Crystal & Symmetry & System & Method & Remark & Result \\
\hline
tetragonal Ga6 La1 Pd1 & P4/mmm & geometry optimized at the r²SCAN level & HSE & - & resistivity–mean free path product for transport along a, constant-λ approximation 14.6 ×10⁻¹⁶ Ω m²; resistivity–mean free path product for transport along c, constant-λ approximation 35.1 ×10⁻¹⁶ Ω m²; ρ$_{0λ}$ from the directionally averaged conductivity in the constant-mean-free-path approximation 18.2 ×10⁻¹⁶ Ω m² \\
nitrogen substituting for oxygen in amorphous gallium zinc oxide with Ga:Zn = 5:1 & - & charge -1, as a nitride ion, with N bonded to Ga at 1.82 Å, Ga at 1.87 Å, Ga at 1.87 Å & r²SCAN & a learned potential made the glass & highest harmonic frequency from a partial Hessian of the defect atoms only 880 cm⁻¹; net atomic charge of that N from Bader analysis -1.64 e \\